With DFT (PBEsol), we obtain for Ta substituting for Sc in Sc2TiNbGe2 (P-4m2) (1 in 8) a density of states within about 0.4 eV of the Fermi level of 0.742 states/eV per atom.
Calculations on a freestanding sheet of NbWSnS6 with r2SCAN+SOC yield a density of states within about 0.4 eV of the Fermi level of 0.285 states/eV per atom.
With r2SCAN+rVV10, we obtain for L21 MgNi2Sb a density of states within about 0.4 eV of the Fermi level of 0.437 states/eV per atom.
With r2SCAN+SOC, we obtain for V_Pt (q = 0) (site 1 of 4) in YPt9Ga2 (P4/mmm, #123) (24-atom cell) a density of states within about 0.4 eV of the Fermi level of 0.553 states/eV per atom.
Calculations on orthorhombic PtSi (Pnma) with DFT (PBEsol) yield a density of states within about 0.4 eV of the Fermi level of 0.239 states/eV per atom.
Calculations on Cu7Al6 (R-3m, #166) with r2SCAN+D3(BJ) yield a density of states within about 0.4 eV of the Fermi level of 0.267 states/eV per atom.
Calculations on a neutral In vacancy (site 1 of 3) in In5Sn3 (P4/mmm) (32-atom cell) with DFT (r2SCAN) (remark: doubtful) yield a density of states within about 0.4 eV of the Fermi level of 0.450 states/eV per atom.
Calculations on chi-WCo3 with hybrid DFT (HSE06) yield a density of states within about 0.4 eV of the Fermi level of 0.354 states/eV per atom, a spin polarisation near the Fermi level of 12.48 % and a largest spin moment on one atom of 1.108 μB.
Calculations on a neutral Cu vacancy in Ni8CuSn2Sb (Cm) (48-atom cell) with SOGGA11 yield a density of states within about 0.4 eV of the Fermi level of 0.867 states/eV per atom.
Calculations on Hf substituting for Ti (next to 12 Nb and 2 Ti) in Ti3Nb13 (Amm2) (1 in 6) with r2SCAN+SOC yield a density of states within about 0.4 eV of the Fermi level of 1.397 states/eV per atom.
With MS0, we obtain for CrRu3 (P63/mmc) a density of states within about 0.4 eV of the Fermi level of 1.003 states/eV per atom.
With DFT (LDA), we obtain for Au_i (q = 0) in Sr2Au2Sb (C2/m, #12) (30-atom cell) a density of states within about 0.4 eV of the Fermi level of 0.383 states/eV per atom.